Calculated properties

[r²SCAN+rVV10] FePd (001)/ZnTe (100): smallest cross-interface atomic separation = 2.52 angstrom, potential step due to the interface dipole = -1.29 eV